DFT results

[r2SCAN] InGaZnO4 in a low-density amorphous state at 5.24 g/cm³, O atom (bonded to 1 Ga and 2 Zn; 2.39 Å from the defect) at interstitial H (charge +1; as a hydroxyl; nearest metals In at 2.6 Å, Zn at 2.7 Å, Zn at 2.7 Å, Zn at 2.7 Å and Ga at 3.3 Å) (remark: not checked against measurements; a learned potential made the glass; without the cell's charged background, about 0.2 eV higher per unit of positive charge; with the core hole its sign may differ): initial-state O 1s binding-energy shift (relative to its element's mean in the defect-free film) = 0.40 eV, initial-state O 1s binding-energy shift (relative to the same atom without the defect) = 0.35 eV
[rev-vdW-DF2//r²SCAN+rVV10] crystalline Ir (Fm-3m), etch reaction Ir(s) + 2 Hhfac(g) → Ir(hfac)2(g) + H2(g) (remark: only r2SCAN+rVV10 has a lab check's verdict): overall reaction energy per atom removed = 2.52 eV
[PBE0-D3(BJ) on r²SCAN+rVV10 geometries] amorphous GeO2, reaction Ge-O + HF → Ge-F + H-O of one molecule with one Ge-O bond, at one 1.76 Å bond picked for a low transition state, with the attacked Ge bonded to 4 O, and the leaving O to 2 Ge at an angle of 110° to the bond (remark: a learned potential made the glass; the attacked bond doesn't fully break): computed gap of the cell at Γ (at the transition state) = 5.92 eV, computed gap of the cell at Γ (in the product) = 5.90 eV
[optB88-vdW//r²SCAN+rVV10] pristine Ru(0001), reaction HfCp2Cl2 → C10H9Cl2Hf* + H* (by C-H scission; HfCp2Cl2 = dichlorobis(cyclopentadienyl)hafnium) at a full inhibitor layer of butanethiol (bound by BuSH → C4H9S* + ½ H2; 5.7 per nm²), less one molecule per cell,, 1.57 nm² cell (remark: not checked against measurements; an unconfirmed saddle): transition-state energy (relative to the separated reactants) = 0.85 eV, activation barrier (from the adsorbed state) = 1.67 eV, shift of the transition-state energy by the inhibitor (inhibited less uninhibited surface, each at its best site) = 2.23 eV
[transition-state theory on rev-vdW-DF2//r²SCAN+rVV10] OH-terminated amorphous SiO2 (4.1 OH nm⁻²), bis(cyclopentadienyl)cobalt adsorbed on a full inhibitor layer of bis(dimethylamino)dimethylsilane (bound by SiMe2(NMe2)2 + H* → SiC4H12N* + C2H7N; 2.1 per nm²), 1.45 nm² cell (remark: not checked against measurements; one patch of a glass that a learned potential made; the slab has a lower form; with estimated vibrations): Arrhenius activation energy of molecular desorption (250 °C) = 0.58 eV, log10 of the rate constant of molecular desorption in s⁻¹ (150 °C) = 9.3, log10 of the rate constant of molecular desorption in s⁻¹ (250 °C) = 10.6, log10 of the rate constant of molecular desorption in s⁻¹ (350 °C) = 11.5
[rev-vdW-DF2//r²SCAN+rVV10] ScF3(100) at its fivefold site, reaction ScBr* + F* + SiBr4(g) → ScBr2* + SiFBr3(g) at a top Sc atom (originally bonded to 5 F), 1.62 nm² cell (remark: not checked against measurements; a state may be metastable): reaction energy of the ligand's uptake = -0.26 eV
[ωB97M-V//ωB97X-D3(BJ)] the gas-phase dissociative electron attachment e⁻ + GaCl2I → GaClI + Cl⁻ (remark: not checked against measurements): thermochemical threshold energy at 0 K = 0.44 eV
[CCSD(T)//ωB97X-D3(BJ)] H⁺ fragment ion production via e⁻ + MoH2F3 → MoHF3 + H⁺ + 2e⁻ in the gas phase (remark: not checked against measurements): thermochemical threshold energy at 0 K = 15.37 eV
[ωB97M-V/SMD//B3LYP-D4] aqueous reaction of H3PO4 with BF2-OSi(OH)3 (a model cluster for borosilicate glass) that breaks the B–O bond, 3 further explicit waters, etchant at 1 mol/L, associative path (remark: this method missed its lab check; rough, as its top isn't a saddle): gas-phase electronic part of the Gibbs energy barrier at 25 °C = 63.6 kJ/mol, continuum solvation part of the Gibbs energy barrier at 25 °C = 18.7 kJ/mol, zero-point part of the Gibbs energy barrier at 25 °C = -4.3 kJ/mol, thermal enthalpy part of the Gibbs energy barrier at 25 °C = 1.4 kJ/mol, entropic (-TΔS) part of the Gibbs energy barrier at 25 °C = -4.5 kJ/mol
[PBEsol] Al-doped polar orthorhombic (Pca2_1) HfO2 with Al on 6.25% of cation sites, compensating vacancies on 1.56% and uncompensated vacancies on 3.12% of the O sites, stress-free, one quasi-random Hf30Al2O61 cell (remark: not checked against measurements): computed band gap (counting any defect levels) = 0.88 eV
[r2SCAN] 3C-carborundum (F-43m), pair made of a carbon-site vacancy and nitrogen at the carbon position, in its lowest form at each charge (remark: not checked against measurements): relaxation volume (charge -1, Fermi level at the valence band top) = -1.4 Å³, relaxation volume (charge -1, Fermi level at the conduction band bottom) = -1.0 Å³, slope of the formation energy with tensile biaxial strain in the (001) plane (charge -1, Fermi level at the valence band top, minimum over orientations) = -37 meV/%, slope of the formation energy with tensile biaxial strain in the (001) plane (charge -1, Fermi level at the valence band top, maximum over orientations) = 59 meV/%, slope of the formation energy with tensile strain under uniaxial stress along [110] (charge -1, Fermi level at the valence band top, minimum over orientations) = -106 meV/%, slope of the formation energy with tensile strain under uniaxial stress along [110] (charge -1, Fermi level at the valence band top, maximum over orientations) = 169 meV/%
[PBE0-D3(BJ)//ωB97X-D3(BJ)] the gas-phase dissociative electron attachment e⁻ + GaH2(OEt) → GaH(OEt) + H⁻ (remark: not checked against measurements): thermochemical threshold energy at 0 K = 2.63 eV
[HSE06] monoclinic zirconium(IV) oxide (P21/c), pair made of an interstitial hydrogen atom and nitrogen at the oxygen position, charge +1, spin 1/2, on the O site with 3 Zr at a mean 2.09 Å, about C1 symmetry, nucleus: Zr with 6 O at 2.10 to 2.22 Å, 1 N at 2.22 Å and 1 H at 2.38 Å, 2.22 Å from the atom with the most spin (remark: this charge is never the stable one; the isotropic part is numerically unsure by about 3 MHz; the isotropic part lacks core polarization): principal ⁹¹Zr hyperfine value (smallest in size) = 1.13 MHz, principal ⁹¹Zr hyperfine value (middle in size) = 5.41 MHz, principal ⁹¹Zr hyperfine value (largest in size) = 6.17 MHz
[r²SCAN+rVV10] bare Pt(111), reaction [C6H6N]H* + Hf(NMe2)4 → [C6H6N]Hf(NMe2)3* + HNMe2 (Hf(NMe2)4 = tetrakis(dimethylamido)hafnium) at a full inhibitor layer of aniline (bound by aniline → aniline*; 1.8 per nm²), 1.67 nm² cell: Bader charge of the reacting H atom at the transition state = 0.50 e, Bader charge of the reacting Hf atom at the transition state = 2.43 e
[LDA] polar Pca2₁ phase of Hf0.5Zr0.5O2 with 6.25 cat.% Ge, clamped to the polar phase's (001) plane at -3% biaxial strain, in its own lowest orientation, one quasi-random Hf15Zr15Ge2O64 cell (remark: not checked against measurements): computed band gap (counting any defect levels) = 3.75 eV
[r²SCAN+rVV10] clean Si0.25Ge0.75(001)-2×1, band of the Si-H stretch of SiH3 bonded to Si (the lower in wavenumber of 2 such; one mode per cell) at the reacting site after the step Si2H6(g) → Si2H5* + H* (at the two atoms of one dimer (bare Si and bare Si)), 2.5 nm² cell (remark: not checked against measurements; this method's intensities are noisy on Si and Ge, and weak ones by twofold or more; the product may have lower forms): infrared intensity (per cell, field normal to the surface) = 57 km/mol
[one-shot HSE06 on r²SCAN+rVV10 orbitals and geometries] Pca2_1 HfO2 (001) slab in vacuum (3 cation layers), polar axis c, bare (remark: not checked against measurements; it may have no barrier to the lower form; only metastable; the k-mesh can miss a band edge): ionisation energy (polarization's positive face) = 5.35 eV, ionisation energy (polarization's negative face) = 7.97 eV, electron affinity (polarization's positive face) = 2.11 eV, electron affinity (polarization's negative face) = 4.73 eV, computed band gap (counting any surface states) = 3.24 eV
[rev-vdW-DF2] the reaction CH3NHCH2CH* → CH3NCH2CH* + H* on Ni/Si-terminated NiSi(111) (remark: this method missed its lab check; the surface itself rearranges; the barrier may be far too high, as the path may not begin at the reactant's lowest pose): activation barrier from the adsorbed reactant = 0.97 eV
[r2SCAN] zinc and tantalum co-doped zinc blende AlN, 33.3 at.% Zn and 16.7 at.% Ta on the cation sublattice, stress-free, one quasi-random Al24Zn16Ta8N48 cell (remark: not checked against measurements): lattice constant a = 4.523 Å
[LC-ωPBE-D3(BJ)/SMD//B3LYP-D4 with no outer waters and a literature proton hydration energy] the aqueous equilibrium [Ga(NH3)2(H2O)4]³⁺ ⇌ [Ga(NH3)2(OH)(H2O)3]²⁺ + H⁺ (remark: the same calculation in ωB97M-V/SMD missed its lab check; the method's mean absolute error on like measurements is 4.1 log units): pKa at 25 °C = 0.0
[LDA] tetragonal (P42/nmc) ZrO2 with Gd on 3.12% of the cation sites and F on 1.56% of the anion sites, stress-free, one quasi-random Zr31GdO63F cell (remark: the same calculation in r2SCAN+rVV10 missed its lab check): energy relative to the polar Pca21 phase = 10.8 meV per formula unit
[HSE06] regular zinc-oxygen bond near the interface of amorphous HfO2 on amorphous InGaZn4O7, 0.2 Å into the amorphous HfO2 from interface 1, total charge 0, reaction: among the atoms of Zn-O + HF, a step that breaks Zn-O, Zn-O, Hf-O, Hf-F, Hf-O, Hf-O, Hf-F, Hf-O and O-H and forms Ga-O, Hf-O, Hf-O, Hf-O, Hf-F, Hf-F and O-H (remark: one path at one site in one model; a more direct path may be much lower; not checked against measurements): forward barrier = 1.59 eV, reverse barrier = 1.21 eV
[B3LYP-D4/C-PCM] third transition state of HF2⁻ attack on the silicon nitride model cluster Si(OH)3-NHSiH3 in aqueous solution (Si–N cleavage pathway), 3 further explicit waters, etchant at 1 mol/L, associative path; at this point: Si-N breaks: Si-N distance (bond to the leaving group) = 2.800 Å, magnitude of the imaginary frequency = 77 cm-1
[RPBE ΔSCF on r²SCAN+rVV10 geometries] clean TiN(100) slab, C atom (bonded to 2 H, N and C; one of 3 alike) of intact adsorbed NEt3, coverage 0.86 per nm² (remark: its lab check passed, but had no case like this; the hole is probably overscreened in this small cell): core-level C 1s binding energy (from the Fermi level, calibrated to one measured line) = 287.08 eV
[BEEF-vdW + harmonic transition-state theory on rescaled rev-vdW-DF2 geometries and vibrations] inward diffusion of H at the Mo(110) surface, 1.8 H atoms/nm², from its most stable site up to 2.15 Å deep to that 2.15 to 4.3 Å deep, no tunneling: log10 of the rate constant in s⁻¹ (200 °C) = 10.8, log10 of the rate constant in s⁻¹ (300 °C) = 11.2, log10 of the rate constant in s⁻¹ (400 °C) = 11.6
[ωB97M-V//ωB97X-D3(BJ)] gas-phase dissociation Mo(CO)3(CNMe)⁺ → Mo(CO)3 + CNMe⁺, CNMe: methyl isocyanide (remark: not checked against measurements; far from the other functionals): dissociation energy at 0 K = 6.21 eV
[PBE0-D3(BJ)//ωB97X-D3(BJ)] gaseous Co(SiH3)(CO)⁺, doublet, cation of: carbonyl(silyl)cobalt: electronic energy of the quartet relative to the doublet = 0.27 eV
[B2GP-PLYP-D3(BJ)//ωB97X-D3(BJ)] gas-phase negative ion formation via e⁻ + CF3SF5 → SF4CF3⁻ + F, parent molecule: trifluoromethylsulfur pentafluoride (remark: not checked against measurements): thermochemical threshold energy at 0 K = -0.01 eV
[transition-state theory on PBE0-D3(BJ)] gas-phase reaction Mn(MeCp)(CO)3 + HF → MnF(CO)3 + MeCpH (remark: not checked against measurements; the saddle lies below the separated products; the barrier from the reactants' complex may be much higher): log10 of the rate per molecule in s⁻¹ under 100 Pa of the co-reactant (200 °C) = -13.6, log10 of the rate per molecule in s⁻¹ under 100 Pa of the co-reactant (300 °C) = -10.7, log10 of the rate per molecule in s⁻¹ under 100 Pa of the co-reactant (400 °C) = -8.7
[PBEsol + a Boltzmann size-effect model] Cr3Si-type trimolybdenum silicide, averaged over orientations, single crystal with fully diffuse surfaces (remark: not checked against measurements; its bulk resistivity comes from a calculation that missed its lab check): square-wire resistivity at 295 K (5 nm wide) = 30.9 μΩ cm, square-wire resistivity at 295 K (10 nm wide) = 21.4 μΩ cm, square-wire resistivity at 295 K (20 nm wide) = 16.7 μΩ cm, square-wire resistivity at 295 K (50 nm wide) = 14.1 μΩ cm
[HSE06 + one-dimensional multiphonon theory] wurtzite ZnO (P63mc), Pd on Zn's site, net spin 2 μB at charge 0 and 1 μB at charge -1 (remark: other routes probably dominate; such values missed their lab check badly, and real capture can be far faster): direct multiphonon capture cross-section at 300 K (hole capture at charge -1) = 5.6e-22 cm², direct multiphonon capture cross-section at 150 K (hole capture at charge -1) = 2e-23 cm², direct multiphonon capture cross-section at 450 K (hole capture at charge -1) = 7.1e-21 cm², direct multiphonon capture coefficient at 300 K (hole capture at charge -1) = 5e-15 cm³/s, activation energy of the capture cross-section near 300 K (hole capture at charge -1) = 0.15 eV
[HSE06] polar orthorhombic (Pca21) Hf0.5Zr0.5O2, stress-free, one quasi-random Hf16Zr16O64 cell: lattice constant a = 5.256 Å, lattice constant b = 5.046 Å, lattice constant c = 5.072 Å